Computed values

Formula  Symmetry  Functional  Remark  Result
tetragonal EuV2PoO8  I-4m2, No. 119  HSE06  HSE06 closes the semilocal gap, though in our runs on magnetic salts it nearly always widened so narrow a gap, so its electrons may have settled in another state  theoretical energy band gap 0.00 eV
Li2CdCoF6  R3  r2SCAN+U  -  volume 11.1 Å^3/atom